Calculated properties

Formula; Symmetry; Theory; Remark; E_form [eV atom⁻¹]
intermetallic FeRh2Ga; P4/mmm; WC; doubtful: it includes the strain energy of another functional's geometry; -0.38